LAK on r2SCAN geometries gives an O atom (bonded to 2 In, 1 Ga and 1 Zn; to 2 In and 1 Ga without the defect; 2.85 Å from the defect) at an O vacancy holding one H (charge +1; as H on metal; the missing O was bonded to 2 Ga and 1 Zn; nearest metals Ga at 1.7 Å, Zn at 1.8 Å, Ga at 2.8 Å, Zn at 3.4 Å and Ga at 3.7 Å) in amorphous InGaZnO4 of low density (5.24 g/cm³) (remark: such values missed their lab check; a learned potential made the glass; the structure isn't a minimum in HSE06; includes a lasting rearrangement of the glass) a ¹⁷O QCC (C_Q) of -2.30 MHz.